Simulation summary

When the coincidence interface of Si-terminated CoSi2(111) with two sheets of graphene (matched at 3:7 surface cells, rotated by 10.9°, graphene strained by 0.1% and 0.1%) is calculated with r2SCAN (remark: this method missed its lab check; an idealized interface), the work of adhesion is 0.09 J/m².
We ran PBEsol on the rock-salt TiN(111)–fcc Cu(111) boundary where TiN ends in a plane of N atoms (listed from the bottom up, matched at 9:13 surface cells, strained by up to 0.8%, each crystal's close-packed rows turned from the last one's by 14°) (remark: the same calculation in r2SCAN missed its lab check; an idealized interface) and found that its work of adhesion (between the lower TiN and the upper Cu) is 2.20 J/m².
When the coincidence interface of Cu(111) with Ta-terminated trigonal Ta2N(0001) (matched at 13:9 surface cells, rotated by 13.9°, Ta2N strained by -1.2% and -1.2%) is calculated with PBEsol (remark: the same calculation in r2SCAN missed its lab check; an idealized interface), the work of adhesion is 4.19 J/m².
When the bcc W(110) / 7 atomic planes of N-terminated rock-salt TiN(111) / fcc Cu(111) junction (listed from the bottom up, matched at 10:9:12 surface cells, strained by up to 2.2%, each crystal's close-packed rows turned from the last one's by 0° then 29°) is calculated with RPBE (remark: the same calculation in r2SCAN missed its lab check; an idealized interface), the work of adhesion (between the lower W and the TiN) is 3.90 J/m² and the work of adhesion (between the TiN and the upper Cu) is 1.18 J/m².
We ran RPBE on the hcp-Os(0001)/bcc-W(110) interface (listed from the bottom up, matched at 15:14 surface cells, strained by up to 1%, each crystal's close-packed rows turned from the last one's by 11°) (remark: the same calculation in r2SCAN missed its lab check; an idealized interface) and found that its work of adhesion (between the lower Os and the upper W) is 4.84 J/m².
We ran RPBE on a via-interface model of hcp Ru(0001) below and above 15 atomic planes of Ta-terminated rock-salt TaN(111) (listed from the bottom up, matched at 4:3:4 surface cells, strained by up to 0.3%, each crystal's close-packed rows turned from the last one's by 30° then 30°) (remark: the same calculation in r2SCAN missed its lab check; an idealized interface; a lower structure may exist) and found that its work of adhesion (between the TaN and the upper Ru) is 5.06 J/m².
When the fcc Cu(111) / CsCl-type NiAl(110) junction (listed from the bottom up, matched at 20:9 surface cells, strained by up to 2%, each crystal's close-packed rows turned from the last one's by 14°) is calculated with RPBE (remark: the same calculation in r2SCAN missed its lab check; an idealized interface), the work of adhesion (between the lower Cu and the upper NiAl) is 2.12 J/m².
When the coincidence interface of Cu(111) with W(110) (matched at 10:8 surface cells, rotated by 5.3°, W strained by -0.3% and -2.3%) is calculated with RPBE (remark: the same calculation in r2SCAN missed its lab check; an idealized interface), the work of adhesion is 3.05 J/m².
When the fcc Rh(111) / Si-terminated fluorite CoSi2(111) junction (listed from the bottom up, matched at 13:7 surface cells, strained by up to 1.3%, each crystal's close-packed rows turned from the last one's by 5°) is calculated with RPBE (remark: the same calculation in r2SCAN missed its lab check; an idealized interface), the work of adhesion (between the lower Rh and the upper CoSi2) is 3.35 J/m².
When the coincidence interface of Al(111) with Al2-terminated α-Al2O3(0001) (matched at 3:1 surface cells, rotated by 30°, Al2O3 strained by 2.8% and 2.8%) is calculated with RPBE (remark: the same calculation in r2SCAN missed its lab check; an idealized interface; the interface's composition is only metastable), the work of adhesion is 1.59 J/m².
We ran RPBE+D4 on the coincidence interface of Al3Sc(111) with two sheets of graphene (matched at 3:16 surface cells, rotated by 30°, graphene strained by 1.8% and 1.8%) (remark: the same calculation in r2SCAN missed its lab check; an idealized interface) and found that its work of adhesion is 0.31 J/m².
We ran PBEsol on the FCC Cu (111)/BCC Ta (110) (2 atomic layers)/FCC Cu (111) stack (listed from the bottom up, matched at 14:10:14 surface cells, strained by up to 2.1%, each crystal's close-packed rows turned from the last one's by 9° then 9°, the two leads twinned) (remark: the same calculation in r2SCAN missed its lab check; an idealized interface) and found that its work of adhesion (between the Ta and the upper Cu) is 3.63 J/m².
We ran r2SCAN on the hcp Ru(0001) / Si-terminated fluorite CoSi2(111) junction (listed from the bottom up, matched at 16:9 surface cells, strained by up to 2.1%, close-packed rows parallel) (remark: this method missed its lab check; an idealized interface) and found that its work of adhesion (between the lower Ru and the upper CoSi2) is 3.92 J/m².
We ran PBEsol on the fcc Ir(111) / 4 atomic planes of CsCl-type NiAl(110) / fcc Ir(111) junction (listed from the bottom up, matched at 13:7:13 surface cells, strained by up to 1.8%, close-packed rows parallel, the two leads twinned) (remark: the same calculation in r2SCAN missed its lab check; an idealized interface) and found that its work of adhesion (between the NiAl and the upper Ir) is 4.47 J/m².
When the Ta-terminated rock-salt TaN(111) / CsCl-type RuAl(110) junction (listed from the bottom up, matched at 12:8 surface cells, strained by up to 2.2%, each crystal's close-packed rows turned from the last one's by 8°) is calculated with PBEsol (remark: the same calculation in r2SCAN missed its lab check; an idealized interface), the work of adhesion (between the lower TaN and the upper RuAl) is 5.30 J/m².
We ran RPBE on the Al-terminated θ-CuAl2(110) / 4 atomic planes of W2N (fcc metal with ordered N in half of its octahedral holes)(001) / Al-terminated θ-CuAl2(110) junction (listed from the bottom up, matched at 5:6:5 surface cells, strained by up to 3.7%, each crystal's close-packed rows turned from the last one's by 16° then 16°) (remark: the same calculation in r2SCAN missed its lab check; an idealized interface; a lower structure may exist) and found that its work of adhesion (between the W2N and the upper CuAl2) is 1.71 J/m².
We ran r2SCAN+rVV10 on the coincidence interface of Al3Sc(111) with Si-terminated 3C-SiC(111) (matched at 4:13 surface cells, rotated by 13.9°, SiC strained by 4.1% and 4.1%) (remark: the same calculation in r2SCAN missed its lab check; an idealized interface; the partner is strained, as a thick film wouldn't be; its electronic or magnetic state is unsure) and found that its work of adhesion is 2.79 J/m².
When the bcc Mo(110) / 3 atomic planes of Ta-terminated rock-salt TaN(111) / bcc Mo(110) junction (listed from the bottom up, matched at 6:5:6 surface cells, strained by up to 0.9%, each crystal's close-packed rows turned from the last one's by 19° then 19°) is calculated with PBEsol (remark: the same calculation in r2SCAN missed its lab check; an idealized interface), the work of adhesion (between the TaN and the upper Mo) is 5.36 J/m².
When the bcc Mo(110) / C2/m Al8Mo3(010) junction (listed from the bottom up, matched at 26:2 surface cells, strained by up to 1.5%, each crystal's close-packed rows turned from the last one's by 16°) is calculated with PBEsol (remark: the same calculation in r2SCAN missed its lab check; an idealized interface), the work of adhesion (between the lower Mo and the upper Al8Mo3) is 4.00 J/m².
When the hcp Ru(0001) / 2 atomic planes of hcp Ti(0001) / hcp Ru(0001) junction (listed from the bottom up, matched at 16:13:16 surface cells, strained by up to 1.5%, each crystal's close-packed rows turned from the last one's by 14° then 14°) is calculated with RPBE (remark: the same calculation in r2SCAN missed its lab check; an idealized interface; a layer is distorted or partly rebuilt), the work of adhesion (between the Ti and the upper Ru) is 4.30 J/m².
We ran r2SCAN on the bcc Mo(110) / AlAu2-terminated P21/m AuAl(101) junction (listed from the bottom up, matched at 13:3 surface cells, strained by up to 1.7%, each crystal's close-packed rows turned from the last one's by 6°) (remark: this method missed its lab check; an idealized interface; a lower structure may exist) and found that its work of adhesion (between the lower Mo and the upper AuAl) is 2.99 J/m².
We ran r2SCAN on the fcc Ir(111) / 2 atomic planes of bcc W(110) / fcc Ir(111) junction (listed from the bottom up, matched at 15:14:15 surface cells, strained by up to 1.8%, each crystal's close-packed rows turned from the last one's by 11° then 11°, the two leads twinned) (remark: this method missed its lab check; an idealized interface) and found that its work of adhesion (between the W and the upper Ir) is 5.51 J/m².
When the CsCl-type RuAl(110) / Si-terminated fluorite NiSi2(111) junction (listed from the bottom up, strained by up to 1.4%, each crystal's close-packed rows turned from the last one's by 9°) is calculated with RPBE (remark: the same calculation in r2SCAN missed its lab check; an idealized interface), the work of adhesion (between the lower RuAl and the upper NiSi2) is 2.55 J/m².
When the bcc Mo(110) / 15 atomic planes of O-terminated monoclinic MoO2(010) / bcc Mo(110) junction (listed from the bottom up, matched at 12:3:12 surface cells, strained by up to 2.8%, each crystal's close-packed rows turned from the last one's by 12° then 12°) is calculated with r2SCAN (remark: this method missed its lab check; an idealized interface; a layer is distorted or partly rebuilt), the work of adhesion (between the MoO2 and the upper Mo) is 2.98 J/m².
We ran PBEsol on a pair of (110)-oriented C11b MoSi2 crystals joined through 7 atomic (111) planes of B1-structure TaN with Ta termination (listed from the bottom up, matched at 3:7:3 surface cells, strained by up to 3.3%, each crystal's close-packed rows turned from the last one's by 19° then 19°) (remark: the same calculation in r2SCAN missed its lab check; an idealized interface; a lower structure may exist) and found that its work of adhesion (between the TaN and the upper MoSi2) is 4.97 J/m².
When the coincidence interface of Ir(111) with N-terminated WC-type TaN(0001) (matched at 16:13 surface cells, rotated by 13.9°, TaN strained by 2.7% and 2.7%) is calculated with PBEsol (remark: the same calculation in r2SCAN missed its lab check; an idealized interface; the parted face is only metastable), the work of adhesion is 2.46 J/m² and the work of separation (each face keeping its interfacial atoms) is 3.20 J/m².
When the coincidence interface of Si-terminated CoSi2(111) with N-terminated WC-type TaN(0001) (matched at 7:12 surface cells, rotated by 10.9°, TaN strained by -2.2% and -2.2%) is calculated with r2SCAN (remark: this method missed its lab check; an idealized interface; its electronic or magnetic state is unsure; a lower structure may exist; the clean interface may be only metastable; the parted face is only metastable), the work of adhesion is 3.14 J/m² and the work of separation (each face keeping its interfacial atoms) is 3.14 J/m².
When the hcp Ru(0001) / B20 PtAl(001) junction (listed from the bottom up, matched at 15:4 surface cells, strained by up to 1%, each crystal's close-packed rows turned from the last one's by 7°) is calculated with RPBE (remark: the same calculation in r2SCAN missed its lab check; an idealized interface), the work of adhesion (between the lower Ru and the upper PtAl) is 2.39 J/m².
When the junction of (001)-oriented rock-salt TaC with (111)-oriented face-centered cubic copper (listed from the bottom up, matched at 5:9 surface cells, strained by up to 1%, each crystal's close-packed rows turned from the last one's by 16°) is calculated with PBEsol (remark: the same calculation in r2SCAN missed its lab check; an idealized interface), the work of adhesion (between the lower TaC and the upper Cu) is 2.16 J/m².
When the bcc Mo(110) / D022 Al3V(112) junction (listed from the bottom up, matched at 11:3 surface cells, strained by up to 0.7%, each crystal's close-packed rows turned from the last one's by 18°) is calculated with RPBE (remark: the same calculation in r2SCAN missed its lab check; an idealized interface), the work of adhesion (between the lower Mo and the upper Al3V) is 3.22 J/m².
When the junction of (111)-oriented fcc rhodium with (001)-oriented C49-phase ZrSi2 (listed from the bottom up, matched at 17:4 surface cells, strained by up to 2.2%, each crystal's close-packed rows turned from the last one's by 11°) is calculated with RPBE (remark: the same calculation in r2SCAN missed its lab check; an idealized interface), the work of adhesion (between the lower Rh and the upper ZrSi2) is 3.19 J/m².
When the NiAl(110) (CsCl-type) / TaN(111) (rock-salt, 7 atomic layers, N-terminated) / NiAl(110) (CsCl-type) stack (listed from the bottom up, matched at 8:11:8 surface cells, strained by up to 2.4%, each crystal's close-packed rows turned from the last one's by 8° then 8°) is calculated with PBEsol (remark: the same calculation in r2SCAN missed its lab check; an idealized interface; a lower structure may exist), the work of adhesion (between the TaN and the upper NiAl) is 1.60 J/m².